{"formula": "CuIn2SeS3", "sg": "P1", "xc": "r2SCAN meta-GGA", "magnetisation [T]": 0.062, "spin polarisation at Fermi level [%]": -56}
{"formula": "Pt12Ga3Sn", "sg": "P4/mmm", "xc": "r2SCAN meta-GGA", "volume [Å³/atom]": 15.3}